compound  space group  case  theory  remark  result  expt.
tetragonal CdGa2Se4  P-42m, tetragonal  same cell size and shape as CdGa2S4  HLE16  -  ε∞ (isotropic average) 5.825; zero-frequency electronic refractive index (directional average) 2.414; birefringence n∥ − n⊥ relative to the optic axis -0.055  unstrained CdGa2Se4 (I-4): electronic permittivity = 6.2 (along c)
tetragonal BCuHg2S4  I-4, tetragonal  -  HLE16  doubtful  ε∞ (isotropic average) 7.370; zero-frequency electronic refractive index (directional average) 2.715  -
ZnGa2SeSTe2  P1  -  DFT-r2SCAN  -  ε∞ (isotropic average) 7.628; zero-frequency electronic refractive index (directional average) 2.762  -
orthorhombic ordered Sr0.5Ca0.5I2  Cmmm, orthorhombic  -  DFT-PBEsol  -  ε∞ (isotropic average) 3.659; zero-frequency electronic refractive index (directional average) 1.913  -
hexagonal BaNiO3  P63mc, hexagonal  under biaxial strain of -1% in the (0001) plane  DFT-PBEsol  doubtful  ε∞ (isotropic average) 6.440; zero-frequency electronic refractive index (directional average) 2.538  -
monoclinic LaNaSe4Sr2  P2/m, monoclinic  under biaxial strain of -1% in the (001) plane  r2SCAN+D3(BJ)  -  ε∞ (isotropic average) 5.136; zero-frequency electronic refractive index (directional average) 2.266  -
trigonal BaMg5P4  P-3m1, trigonal  +2.25% [1-100] uniaxial strain  r2SCAN+D4  -  ε∞ (isotropic average) 7.683; zero-frequency electronic refractive index (directional average) 2.772  -
orthorhombic ordered Cs0.75Rb0.25Sr0.5Ca0.5As  Fmm2, orthorhombic  -  DFT-PBEsol  doubtful  ε∞ (isotropic average) 6.284; zero-frequency electronic refractive index (directional average) 2.507  -
monoclinic BiNa3Sb2Te6  C2/m, monoclinic  -  DFT-r2SCAN  doubtful  ε∞ (isotropic average) 13.19; zero-frequency electronic refractive index (directional average) 3.631  -
tetragonal ordered Hf0.5Zr0.5Si0.5Ge0.5O4  I-4m2, tetragonal  -  DFT-PBEsol  -  ε∞ (isotropic average) 4.257; zero-frequency electronic refractive index (directional average) 2.063; birefringence n∥ − n⊥ relative to the optic axis 0.084  -
monoclinic C3GaGe3N  Pm, monoclinic  -  AM05  -  ε∞ (isotropic average) 7.344; zero-frequency electronic refractive index (directional average) 2.710  -
monoclinic AgS4Sn2Y  P2/m, monoclinic  -  DFT-r2SCAN  doubtful  ε∞ (isotropic average) 10.95; zero-frequency electronic refractive index (directional average) 3.310  -
tetragonal CaCl4Zn  I41/a, tetragonal  -  DFT-PBEsol  -  ε∞ (isotropic average) 3.479; zero-frequency electronic refractive index (directional average) 1.865; birefringence n∥ − n⊥ relative to the optic axis -0.037  -
CsK3Au2Sb2  Pm  -  r2SCAN+D3(BJ)-ATM  doubtful  ε∞ (isotropic average) 6.687; zero-frequency electronic refractive index (directional average) 2.586  -
Ba2ZnF6  P-3m1  +0.75% uniaxial strain along [0001]  DFT-r2SCAN  -  ε∞ (isotropic average) 2.571; zero-frequency electronic refractive index (directional average) 1.603; birefringence n∥ − n⊥ relative to the optic axis -0.003  -
cubic BaO6SrTeZn  F-43m, cubic  -  DFT-PBEsol  doubtful  ε∞ (isotropic average) 4.663; zero-frequency electronic refractive index (directional average) 2.159  -
triclinic Au4Br3FSe4  P1, triclinic  -  DFT-PBEsol  doubtful  ε∞ (isotropic average) 9.080; zero-frequency electronic refractive index (directional average) 3.013  -
orthorhombic ordered Rb0.6Na0.2Li0.2I  Imm2, orthorhombic  -  DFT-PBEsol  -  ε∞ (isotropic average) 3.328; zero-frequency electronic refractive index (directional average) 1.824  -
Rb3ClBr2  Immm  -  r2SCAN+D3(BJ)-ATM  -  ε∞ (isotropic average) 2.380; zero-frequency electronic refractive index (directional average) 1.543  -
LN-type O3SnZn  -  under biaxial strain of +2% in the (11-20) plane  DFT-PBEsol  doubtful  ε∞ (isotropic average) 5.085; zero-frequency electronic refractive index (directional average) 2.255  -
orthorhombic ordered Hf0.5Zr0.5O2  Pmmn, orthorhombic  periodic 2/2 multilayer  DFT-PBEsol  -  ε∞ (isotropic average) 5.383; zero-frequency electronic refractive index (directional average) 2.320  -
monoclinic BeSe2Zn  Cm, monoclinic  -  DFT-PBEsol  -  ε∞ (isotropic average) 6.719; zero-frequency electronic refractive index (directional average) 2.592  -
triclinic BaPtSe6  P-1, triclinic  -  DFT-PBEsol  doubtful  ε∞ (isotropic average) 12.00; zero-frequency electronic refractive index (directional average) 3.464  -
monoclinic ordered Cs0.2K0.6Na0.2H  Cm, monoclinic  -  DFT-r2SCAN  -  ε∞ (isotropic average) 2.733; zero-frequency electronic refractive index (directional average) 1.653  -
3R-CuGaO2  -  at p = 7.5 GPa  PBEsol+U  -  ε∞ (isotropic average) 5.212; zero-frequency electronic refractive index (directional average) 2.283; birefringence n∥ − n⊥ relative to the optic axis -0.171  -
Th4N4BrCl3  I4mm  -  DFT-PBEsol  -  ε∞ (isotropic average) 6.264; zero-frequency electronic refractive index (directional average) 2.503; birefringence n∥ − n⊥ relative to the optic axis -0.174  -
tetragonal ClO3ScSr2  P4/nmm, tetragonal  +1.5% [110] uniaxial strain  r2SCAN+D3(BJ)-ATM  -  ε∞ (isotropic average) 3.562; zero-frequency electronic refractive index (directional average) 1.887  -
rhombohedral O3PSc  R3m, rhombohedral  -  DFT-r2SCAN  -  ε∞ (isotropic average) 3.541; zero-frequency electronic refractive index (directional average) 1.882; birefringence n∥ − n⊥ relative to the optic axis -0.131  -
trigonal Br6GeRbSc  P312, trigonal  -  r2SCAN+D3(BJ)  -  ε∞ (isotropic average) 3.590; zero-frequency electronic refractive index (directional average) 1.895; birefringence n∥ − n⊥ relative to the optic axis -0.267  -
Sb2SiO5  Cmc21  -  DFT-r2SCAN  doubtful: it relaxed to a cell whose proportions differ from the given one's by over 8%  ε∞ (isotropic average) 4.271; zero-frequency electronic refractive index (directional average) 2.067  -
tetragonal Al2CaTe4  P4/nbm, tetragonal  under biaxial strain of +1% in the (001) plane  r2SCAN+D4  -  ε∞ (isotropic average) 6.848; zero-frequency electronic refractive index (directional average) 2.617  -
monoclinic ordered Si0.75Ge0.25O2  P2, monoclinic  -  DFT-r2SCAN  -  ε∞ (isotropic average) 3.495; zero-frequency electronic refractive index (directional average) 1.869  -